DFT results

r2SCAN+rVV10 run on In4SnS8 [R3m] finished: cell volume per atom = 23 Å³ per atom
HSE06 hybrid DFT run on ReLi₅N₄ [Pmmn] finished: theoretical minimum direct band gap = 4.09 eV